Simulation summary

Compound; Space group; Case; Method; Result
In3Al2As5; Imm2; (100) surface, 6.3 Å film; PBE+D3; calculated minimum direct energy gap 0.700 eV
Mg3 O5 Zn2(0 0 1); No. 71; 22.5 Å thick film; DFT-r2SCAN; electron affinity 2.55 eV